Relaxed structures from a DFT study of interstitial H in amorphous In-Si oxide (In:Si = 14:1)

They can include metastable forms and reference structures, such as a clean host or a free molecule. Learned potentials proposed many of the starting structures, and made any amorphous part.

A periodic cell (HIn56O92Si4, charge -1), relaxed in HSE06:
153
Lattice="12.5708 0 0 0 12.5708 0 0 0 12.5708" pbc="T T T"
O 10.517 0.528 0.149
In 8.225 5.2 0.33
O 1.476 0.278 0.399
O 12.152 10.357 0.39
O 11.163 5.149 0.82
In 5.057 3.25 0.866
O 7.738 1.384 0.957
In 2.705 6.546 1.037
In 12.104 1.124 1.221
O 6.544 6.499 1.192
Si 10.903 6.691 1.221
O 9.27 6.904 1.318
O 4.051 10.286 1.258
H 6.39 8.686 1.371
In 3.24 12.211 1.446
O 3.248 2.33 1.587
O 4.369 5.15 1.599
In 6.739 12.288 1.559
O 1.489 5.023 1.686
O 1.961 8.367 1.699
In 8.24 8.788 1.806
O 8.576 4.383 2.176
Si 5.493 6.087 2.335
In 11.776 10.321 2.38
O 11.669 7.254 2.504
O 5.002 0.025 2.618
O 0.43 2.352 2.627
O 6.064 2.821 2.614
O 7.058 10.532 2.614
In 8.166 2.429 2.721
In 5.12 9.367 2.741
O 9.88 9.676 2.727
O 4.54 7.291 2.907
O 11.901 12.339 2.9
O 10.158 1.987 3.031
In 2.2 3.545 2.951
Si 1.935 8.683 3.268
O 2.447 12.259 3.34
O 6.286 5.561 3.66
O 0.607 9.534 3.694
In 11.503 3.353 3.791
In 8.512 5.609 3.807
O 3.237 9.46 3.835
O 8.196 0.236 3.928
O 8.214 7.72 3.862
In 12.474 6.359 4.12
O 1.837 7.248 4.094
In 0.859 0.677 4.172
O 3.655 4.426 4.227
In 10.351 0.266 4.438
In 4.005 0.613 4.403
O 0.722 4.471 4.443
In 5.626 3.695 4.477
O 10.563 5.129 4.464
In 9.979 8.913 4.645
In 7.323 10.956 4.62
O 2.405 2.078 4.72
O 5.692 9.556 4.831
O 7.789 3.253 4.86
In 3.577 6.404 4.88
O 10.972 10.786 4.998
O 11.883 1.789 5.151
O 11.403 7.624 5.417
O 5.365 1.8 5.461
In 7.58 1.277 5.719
In 6.941 7.822 5.655
O 8.381 9.601 5.795
In 3.805 9.898 5.818
In 0.237 10.107 5.778
In 2.031 3.68 6.038
O 8.243 5.973 5.964
O 0.882 12.096 5.95
O 5 7.168 6.167
O 3.785 12.032 6.212
O 9.584 1.051 6.312
O 6.787 12.01 6.274
In 10.36 6.069 6.512
O 2.001 9.18 6.462
O 5.753 4.269 6.635
O 2.925 5.423 6.644
In 7.886 4.063 6.917
In 11.137 2.233 7.057
O 0.287 3.626 7.265
In 2.036 0.358 7.445
O 9.994 4.052 7.395
In 5.089 2.373 7.531
O 2.866 2.321 7.58
O 7.289 2.05 7.706
O 9.677 7.791 7.679
O 6.989 8.304 7.723
In 5.399 11.74 7.744
In 4.632 5.722 7.793
O 12.233 9.69 7.786
O 12.059 6.057 7.857
In 8.574 9.826 7.915
O 4.309 9.99 7.928
O 12.372 0.985 8.207
O 9.761 11.504 8.214
Si 0.207 4.733 8.451
In 1.951 9.275 8.542
In 11.792 11.532 8.597
In 11.422 7.94 8.842
O 1.699 11.403 8.824
In 8.478 0.49 8.925
O 4.721 0.739 8.874
O 3.394 7.557 8.889
In 5.296 8.502 8.932
O 7.884 4.725 8.97
O 1.722 4.978 9.016
O 7.053 11.317 8.981
O 4.76 3.847 9.122
In 8.065 6.908 9.107
O 5.849 6.494 9.444
In 2.831 3.219 9.637
O 10.024 1.978 9.707
O 11.983 4.028 9.722
In 9.863 4.256 9.744
O 0.774 7.914 9.671
O 10.083 6.432 9.946
O 8.378 8.954 9.854
O 1.765 1.535 10.299
In 12.128 1.776 10.253
In 6.617 3.63 10.268
In 2.303 6.558 10.344
O 7.13 1.624 10.458
O 11.137 9.388 10.505
O 12.145 12.177 10.582
In 5.295 0.535 10.912
O 5.667 9.117 10.908
In 1.683 11.91 10.93
O 8.919 12.097 10.861
In 7.452 10.493 11.004
O 2.034 9.77 11.108
O 7.874 6.72 11.4
In 9.579 8.062 11.39
O 8.858 3.697 11.541
O 2.309 4.186 11.495
O 3.669 11.91 11.623
O 4.406 2.235 11.692
In 5.812 6.723 11.676
In 0.302 8.718 11.75
In 8.905 1.525 11.794
In 10.6 11.177 11.768
O 3.833 7.27 11.943
In 3.959 9.728 11.901
O 6.171 4.536 12.043
O 1.155 6.673 12.052
O 0.02 2.601 12.226
O 6.292 11.755 12.176
In 2.252 2.195 12.332
In 0.385 4.691 12.483
O 11.257 7.641 12.531
O 8.842 9.73 12.515

A periodic cell (HIn56O92Si4, charge -1), relaxed in r2SCAN:
153
Lattice="12.5708 0 0 0 12.5708 0 0 0 12.5708" pbc="T T T"
O 11.194 7.674 0.054
O 10.351 0.482 0.248
In 8.582 5.017 0.268
O 1.253 0.307 0.406
O 12.031 10.374 0.552
O 11.079 5.123 0.711
In 5.112 3.357 0.891
O 7.462 1.091 0.985
In 2.717 6.518 0.969
O 4.331 10.493 1.176
In 11.897 1.241 1.301
Si 10.931 6.647 1.27
O 6.415 7.296 1.343
In 2.396 11.38 1.313
In 6.301 11.97 1.429
O 4.557 5.383 1.486
O 3.324 2.496 1.611
O 9.311 6.721 1.579
O 1.449 5.074 1.726
O 2.075 8.399 1.708
In 8.261 8.581 1.772
O 8.487 4.186 2.125
Si 5.538 6.348 2.361
O 6.953 10.122 2.365
O 11.83 7.168 2.47
In 11.604 10.364 2.537
In 8.107 2.191 2.689
O 0.443 2.363 2.666
O 5.992 2.662 2.651
In 4.984 9.414 2.826
O 9.764 9.6 2.769
O 10.201 1.959 2.943
O 11.907 12.375 2.948
In 2.192 3.573 2.982
O 4.502 7.361 3.118
O 2.508 12.313 3.129
Si 1.901 8.653 3.282
O 5.489 12.018 3.347
O 6.377 5.577 3.513
In 8.559 5.511 3.747
O 0.567 9.499 3.66
O 3.122 9.595 3.806
O 8.297 0.201 3.924
In 11.499 3.303 3.868
O 8.214 7.634 3.891
In 0.907 0.648 4.148
O 3.713 4.46 4.148
In 12.513 6.301 4.149
O 1.84 7.246 4.124
In 4.06 0.575 4.347
In 5.661 3.72 4.44
O 10.593 5.117 4.435
In 7.167 10.994 4.433
In 10.378 0.232 4.533
O 0.747 4.418 4.519
O 2.448 2.023 4.729
In 9.906 8.845 4.695
O 7.829 3.247 4.814
In 3.56 6.376 4.943
O 5.665 9.487 4.854
O 10.993 10.717 4.927
O 11.892 1.744 5.224
O 5.377 1.816 5.45
O 11.459 7.628 5.408
In 6.933 7.793 5.636
In 7.557 1.258 5.691
O 8.301 9.652 5.712
In 3.814 9.923 5.794
In 0.24 10.005 5.769
O 0.944 11.998 5.879
O 8.283 5.952 5.971
In 2.018 3.599 6.103
O 5.031 7.102 6.19
O 3.772 12.044 6.212
O 6.84 11.972 6.242
O 9.56 1.04 6.383
O 2.045 9.097 6.432
In 10.409 6.088 6.531
O 5.777 4.277 6.612
O 2.908 5.351 6.653
In 7.917 4.052 6.898
In 11.14 2.197 7.18
In 2.026 0.345 7.429
O 0.292 3.623 7.365
O 10.049 4.114 7.358
In 5.088 2.39 7.506
O 2.876 2.321 7.64
O 9.767 7.831 7.643
O 7.3 2.052 7.688
O 7.019 8.28 7.709
In 5.44 11.732 7.697
In 4.639 5.703 7.819
O 12.269 9.649 7.768
In 8.578 9.837 7.82
O 12.178 6.109 7.923
O 4.399 9.933 7.855
O 12.53 0.917 8.182
O 9.832 11.462 8.168
Si 0.285 4.759 8.528
In 2.176 9.286 8.493
In 11.85 11.488 8.614
In 8.561 0.501 8.79
O 4.731 0.736 8.813
O 3.525 7.358 8.766
In 11.545 7.972 8.875
O 7.114 11.288 8.913
O 1.685 11.362 8.854
O 7.937 4.694 8.981
In 8.135 6.896 9.027
In 5.341 8.458 8.977
O 4.802 3.877 9.13
O 1.798 4.984 9.105
O 10.19 2 9.297
O 6.008 6.477 9.532
In 9.918 4.216 9.663
In 2.913 3.222 9.775
O 12.046 4.091 9.821
O 0.97 8.151 9.815
O 8.473 8.925 9.791
O 10.133 6.423 9.903
H 3.398 9.541 10.068
In 12.156 1.806 10.257
In 6.613 3.7 10.307
O 1.756 1.569 10.373
O 7.13 1.66 10.438
In 2.387 6.62 10.367
O 11.227 9.401 10.562
O 12.073 12.211 10.601
In 5.269 0.642 10.845
O 8.942 12.107 10.787
In 7.527 10.458 10.911
In 1.614 11.974 10.909
O 5.855 8.984 10.988
In 9.635 8.062 11.336
O 9.016 3.489 11.476
O 3.608 12.104 11.499
O 4.444 2.395 11.622
O 2.299 4.14 11.629
O 8.045 6.66 11.596
In 5.943 6.804 11.739
In 4.146 10.033 11.697
In 10.583 11.178 11.826
In 8.705 1.372 11.894
O 3.867 7.139 11.867
In 0.331 8.765 11.94
O 6.16 11.636 11.958
O 1.115 6.691 12.052
O 1.949 10.157 12.106
O 6.385 4.587 12.177
O 12.491 2.591 12.261
In 2.27 2.112 12.457
In 0.377 4.666 12.452
O 8.809 9.674 12.508

A periodic cell (HIn56O92Si4, charge -1), relaxed in HSE06:
153
Lattice="12.5708 0 0 0 12.5708 0 0 0 12.5708" pbc="T T T"
O 11.181 7.699 0.068
O 10.444 0.551 0.183
In 8.606 5.015 0.272
O 1.363 0.323 0.364
O 11.081 5.14 0.631
O 11.995 10.384 0.55
In 5.106 3.389 0.898
In 2.721 6.547 0.953
O 7.592 1.089 1.065
O 4.297 10.424 1.158
In 12.002 1.225 1.251
Si 10.951 6.638 1.261
O 6.438 7.317 1.346
In 2.445 11.394 1.313
O 4.575 5.443 1.448
In 6.423 12 1.498
O 3.306 2.553 1.583
O 1.502 5.051 1.649
O 9.346 6.72 1.627
O 2.094 8.38 1.751
In 8.271 8.585 1.788
O 8.525 4.209 2.135
Si 5.555 6.374 2.361
O 11.915 7.075 2.433
O 6.971 10.124 2.417
In 11.622 10.378 2.543
O 6.008 2.683 2.626
In 8.119 2.244 2.736
O 0.426 2.382 2.655
O 9.825 9.533 2.762
In 4.979 9.455 2.851
O 11.932 12.39 2.911
O 10.177 1.955 3.026
In 2.186 3.59 2.969
O 4.543 7.388 3.14
O 2.506 12.327 3.123
Si 1.905 8.642 3.317
O 5.457 11.991 3.339
O 6.396 5.565 3.482
In 8.576 5.565 3.724
O 0.559 9.48 3.678
O 3.116 9.596 3.839
In 11.497 3.304 3.879
O 8.2 7.662 3.922
O 8.268 0.163 3.95
In 0.906 0.674 4.133
O 3.747 4.477 4.075
In 12.496 6.317 4.186
O 1.844 7.245 4.173
In 4.049 0.555 4.371
In 5.664 3.708 4.428
O 10.59 5.109 4.44
In 10.37 0.265 4.498
O 0.751 4.435 4.493
In 7.139 10.99 4.487
O 2.448 2.041 4.705
In 9.892 8.887 4.714
O 7.796 3.206 4.829
In 3.581 6.352 4.923
O 5.646 9.491 4.888
O 10.998 10.751 4.893
O 11.921 1.761 5.227
O 5.361 1.81 5.442
O 11.395 7.615 5.401
In 7.563 1.233 5.713
In 6.928 7.797 5.656
O 8.299 9.666 5.752
In 3.801 9.931 5.82
In 0.235 10.059 5.771
O 0.955 12.024 5.851
O 8.269 5.933 5.958
In 1.98 3.581 6.089
O 5.045 7.058 6.182
O 3.759 12.039 6.233
O 9.579 1.049 6.331
O 6.794 11.977 6.275
In 10.363 6.085 6.531
O 2.021 9.145 6.462
O 5.781 4.248 6.617
O 2.945 5.287 6.611
In 7.91 4.038 6.895
In 11.119 2.187 7.175
O 0.265 3.627 7.34
In 1.997 0.337 7.424
O 10.027 4.104 7.362
In 5.093 2.373 7.495
O 2.858 2.299 7.616
O 7.314 2.038 7.692
O 9.736 7.826 7.66
O 7.007 8.275 7.724
O 12.192 9.685 7.741
In 5.42 11.721 7.743
In 4.644 5.673 7.801
O 12.123 6.108 7.902
In 8.551 9.846 7.863
O 4.396 9.919 7.876
O 12.508 0.912 8.176
O 9.784 11.489 8.202
Si 0.237 4.764 8.501
In 2.161 9.298 8.505
In 11.806 11.503 8.621
O 4.774 0.76 8.823
O 3.549 7.289 8.76
O 1.667 11.363 8.835
In 8.522 0.509 8.864
In 11.516 7.983 8.853
O 7.92 4.681 8.986
In 8.129 6.898 9.047
In 5.329 8.431 8.985
O 7.094 11.301 8.964
O 4.782 3.857 9.126
O 1.75 5.007 9.057
O 10.192 1.989 9.305
O 6.03 6.481 9.567
In 2.853 3.239 9.676
In 9.897 4.206 9.664
O 12.019 4.082 9.791
O 0.935 8.135 9.768
O 8.442 8.931 9.818
O 10.098 6.424 9.909
H 3.305 9.399 10.061
O 1.775 1.568 10.343
In 12.16 1.794 10.252
In 6.593 3.688 10.303
In 2.371 6.621 10.343
O 7.145 1.663 10.463
O 11.209 9.395 10.557
O 12.107 12.202 10.593
O 8.94 12.105 10.837
In 5.285 0.601 10.866
In 1.658 11.974 10.884
O 5.823 9.012 10.975
In 7.497 10.463 10.961
In 9.622 8.07 11.347
O 3.676 11.931 11.336
O 9.029 3.49 11.488
O 2.319 4.172 11.53
O 4.472 2.328 11.684
O 8.05 6.666 11.655
In 4.046 9.86 11.719
In 5.949 6.799 11.756
In 10.594 11.205 11.821
In 8.723 1.386 11.926
O 3.867 7.218 11.862
In 0.292 8.777 11.914
O 1.124 6.714 12.027
O 1.903 10.152 12.118
O 6.252 11.721 12.052
O 12.569 2.603 12.233
O 6.375 4.583 12.158
In 2.321 2.166 12.402
In 0.402 4.681 12.426
O 8.787 9.66 12.526

A periodic cell (HIn56O92Si4, charge -1), relaxed in r2SCAN:
153
Lattice="12.5708 0 0 0 12.5708 0 0 0 12.5708" pbc="T T T"
O 11.14 7.739 0.034
H 5.65 11.205 0.029
In 8.579 5.073 0.247
O 1.529 0.245 0.306
O 12.175 10.382 0.317
O 10.985 5.184 0.628
In 4.988 3.487 0.795
O 7.811 1.196 1.107
In 2.647 6.579 1.063
O 4.313 10.377 1.107
Si 10.905 6.702 1.244
O 6.464 7.272 1.308
In 3.312 12.3 1.265
In 11.779 1.34 1.368
O 3.247 2.575 1.524
O 4.507 5.474 1.512
O 9.306 6.808 1.608
In 5.957 0.506 1.686
O 1.433 5.037 1.719
O 2.125 8.512 1.658
In 8.31 8.717 1.806
O 8.345 4.33 2.114
In 11.795 10.359 2.302
Si 5.544 6.429 2.363
O 11.908 7.129 2.39
O 5.965 2.627 2.53
O 7.014 10.102 2.547
O 10.339 2.288 2.641
O 0.507 2.292 2.706
O 9.974 9.611 2.741
In 8.281 2.352 2.757
In 5.019 9.627 2.892
O 11.796 12.352 2.949
In 2.189 3.563 3.016
O 4.569 7.48 3.135
Si 1.965 8.753 3.243
O 2.592 12.386 3.204
O 6.341 5.617 3.532
O 5.52 12.064 3.51
O 0.58 9.524 3.642
In 8.56 5.649 3.691
In 11.56 3.339 3.908
O 8.252 7.721 3.913
O 3.151 9.638 3.903
O 8.429 0.302 4.014
O 1.885 7.279 4.004
In 0.887 0.618 4.107
O 3.719 4.473 4.13
In 12.545 6.361 4.132
In 5.658 3.715 4.388
O 10.588 5.155 4.403
O 0.75 4.457 4.515
In 7.208 11.049 4.455
In 4.013 0.508 4.574
In 9.958 8.906 4.692
In 10.404 0.037 4.755
O 2.393 2.036 4.806
O 7.813 3.203 4.775
In 3.592 6.424 4.889
O 5.672 9.557 4.976
O 11.734 1.685 5.191
O 11.013 10.677 5.2
O 11.479 7.641 5.402
O 5.366 1.852 5.463
In 6.918 7.857 5.612
In 7.547 1.269 5.743
O 8.336 9.701 5.72
In 0.326 9.952 5.777
O 0.934 11.993 5.844
O 8.245 5.953 5.911
In 3.85 9.772 5.955
In 2.04 3.64 6.124
O 4.96 7.225 6.232
O 3.742 11.964 6.344
O 6.825 11.998 6.305
In 10.371 6.05 6.446
O 2.058 8.987 6.507
O 9.502 0.942 6.595
O 5.741 4.333 6.566
O 2.902 5.426 6.604
In 7.862 4.088 6.873
In 11.106 2.182 7.203
O 0.251 3.554 7.283
O 9.986 4.067 7.32
In 1.99 0.351 7.421
In 5.093 2.431 7.518
O 2.883 2.322 7.631
O 9.691 7.786 7.591
O 7.27 2.117 7.719
O 6.987 8.29 7.684
In 4.59 5.762 7.819
O 12.086 6.001 7.807
O 12.343 9.56 7.792
In 8.558 9.816 7.826
In 5.406 11.732 7.772
O 4.287 9.972 8.091
O 12.488 0.893 8.156
O 9.868 11.353 8.25
Si 0.233 4.691 8.451
In 1.98 9.19 8.612
In 11.901 11.434 8.558
In 8.612 0.443 8.729
O 4.731 0.786 8.842
In 11.455 7.869 8.778
O 1.674 11.35 8.783
O 7.903 4.723 8.947
O 3.46 7.43 8.95
O 7.107 11.3 8.944
O 1.768 4.902 8.959
In 8.097 6.888 9.004
In 5.351 8.477 8.997
O 4.787 3.94 9.106
O 10.152 1.977 9.362
O 5.969 6.51 9.541
In 9.894 4.221 9.626
In 2.909 3.18 9.713
O 0.784 7.762 9.684
O 12.014 4.046 9.763
O 8.346 8.907 9.8
O 10.092 6.413 9.878
O 1.704 1.566 10.336
In 12.094 1.714 10.313
In 6.616 3.705 10.279
In 2.309 6.417 10.407
O 11.149 9.362 10.441
O 12.153 12.131 10.536
O 7.02 1.672 10.562
O 8.901 12.119 10.784
In 5.188 0.612 10.882
In 1.703 11.9 10.884
O 5.724 9.072 11.014
O 1.972 9.716 11.016
In 7.481 10.483 10.951
In 9.585 8.076 11.3
O 8.929 3.554 11.422
O 3.743 11.741 11.372
O 4.259 2.39 11.536
O 2.278 4.333 11.497
O 8.015 6.665 11.564
In 0.25 8.685 11.706
In 10.607 11.187 11.702
In 8.731 1.418 11.844
In 5.921 6.836 11.758
O 3.818 7.274 11.939
In 3.837 9.522 11.883
O 6.274 4.633 12.117
O 1.09 6.725 12.122
O 6.326 11.779 12.182
O 12.554 2.649 12.304
In 2.135 2.237 12.378
O 10.576 0.633 12.484
In 0.326 4.738 12.473
O 8.832 9.706 12.483

A periodic cell (HIn56O92Si4, charge -1), relaxed in HSE06:
153
Lattice="12.5708 0 0 0 12.5708 0 0 0 12.5708" pbc="T T T"
O 11.15 7.729 0.023
H 5.681 11.229 0.007
In 8.585 5.072 0.242
O 1.651 0.203 0.263
O 12.139 10.366 0.344
O 10.997 5.185 0.608
In 4.96 3.509 0.786
In 2.651 6.585 1.027
O 7.806 1.203 1.135
O 4.297 10.344 1.094
Si 10.911 6.695 1.233
O 6.451 7.281 1.303
In 3.36 12.278 1.303
In 11.706 1.397 1.4
O 3.221 2.627 1.516
O 4.502 5.495 1.492
O 9.313 6.819 1.592
In 5.938 0.554 1.698
O 1.449 5.052 1.706
O 2.114 8.469 1.693
In 8.321 8.724 1.808
O 8.372 4.35 2.113
In 11.79 10.383 2.328
Si 5.544 6.427 2.357
O 11.907 7.095 2.389
O 5.957 2.663 2.51
O 7.005 10.068 2.575
O 0.48 2.315 2.714
O 10.316 2.316 2.69
O 9.985 9.596 2.746
In 8.263 2.382 2.761
In 5.016 9.589 2.874
In 2.175 3.587 3.018
O 11.796 12.377 2.951
O 4.579 7.468 3.15
O 2.599 12.421 3.216
Si 1.96 8.741 3.266
O 6.349 5.6 3.504
O 5.53 12.099 3.518
In 8.563 5.657 3.697
O 0.58 9.529 3.65
In 11.556 3.347 3.948
O 8.254 7.713 3.931
O 3.153 9.644 3.887
O 8.437 0.281 4.047
In 0.888 0.645 4.094
O 3.728 4.49 4.106
In 12.531 6.373 4.144
O 1.876 7.294 4.07
In 5.652 3.72 4.389
O 10.578 5.145 4.419
O 0.743 4.475 4.519
In 7.181 11.05 4.458
In 4.015 0.527 4.583
In 9.947 8.914 4.696
In 10.399 0.042 4.771
O 2.379 2.066 4.798
O 7.792 3.177 4.773
In 3.596 6.416 4.896
O 5.651 9.549 4.973
O 11.714 1.688 5.207
O 11.018 10.684 5.174
O 11.432 7.62 5.394
O 5.35 1.87 5.461
In 6.914 7.865 5.616
In 7.542 1.26 5.749
O 8.33 9.706 5.726
In 0.327 10.001 5.778
O 0.943 12.024 5.824
O 8.247 5.927 5.913
In 3.837 9.85 5.931
In 2.027 3.635 6.137
O 4.996 7.163 6.221
O 6.783 12.009 6.287
O 3.737 11.997 6.354
In 10.352 6.041 6.454
O 2.063 9.055 6.498
O 9.499 0.93 6.618
O 5.753 4.312 6.576
O 2.931 5.392 6.604
In 7.862 4.074 6.882
In 11.1 2.171 7.222
O 0.242 3.55 7.284
O 9.979 4.054 7.333
In 1.972 0.35 7.422
In 5.094 2.425 7.515
O 2.874 2.307 7.637
O 9.694 7.777 7.606
O 7.274 2.112 7.711
O 7.002 8.272 7.688
In 4.613 5.741 7.808
O 12.065 5.992 7.815
O 12.337 9.566 7.78
In 8.573 9.791 7.83
In 5.424 11.734 7.791
O 4.329 9.97 8.05
O 12.479 0.869 8.16
O 9.89 11.32 8.248
Si 0.212 4.684 8.453
In 1.972 9.187 8.59
In 11.906 11.413 8.602
In 8.659 0.413 8.716
O 4.779 0.796 8.838
In 11.451 7.87 8.78
O 1.673 11.338 8.777
O 3.452 7.442 8.934
O 7.152 11.3 8.921
O 7.9 4.713 8.961
O 1.743 4.906 8.963
In 8.096 6.88 9.02
In 5.347 8.462 8.97
O 4.773 3.929 9.103
O 10.168 1.96 9.365
O 5.964 6.504 9.528
In 9.883 4.209 9.636
In 2.892 3.187 9.712
O 0.782 7.785 9.666
O 11.995 4.026 9.753
O 8.36 8.897 9.803
O 10.078 6.409 9.881
O 1.702 1.569 10.329
In 12.109 1.707 10.311
In 6.595 3.711 10.277
In 2.295 6.434 10.383
O 11.154 9.362 10.449
O 7.001 1.703 10.61
O 12.175 12.134 10.562
O 8.919 12.122 10.783
In 5.187 0.62 10.887
In 7.497 10.479 10.931
In 1.749 11.89 10.868
O 5.736 9.056 10.976
O 1.967 9.714 11.046
O 3.803 11.675 11.229
In 9.587 8.072 11.307
O 8.952 3.546 11.442
O 4.243 2.382 11.54
O 2.259 4.32 11.483
O 8.011 6.66 11.571
In 0.247 8.694 11.71
In 10.617 11.2 11.721
In 5.921 6.838 11.752
In 3.865 9.539 11.838
In 8.707 1.407 11.86
O 3.823 7.28 11.913
O 6.254 4.636 12.104
O 1.093 6.722 12.094
O 6.353 11.778 12.138
O 12.564 2.626 12.318
In 2.141 2.215 12.378
O 10.545 0.627 12.526
In 0.344 4.727 12.486
O 8.824 9.694 12.478
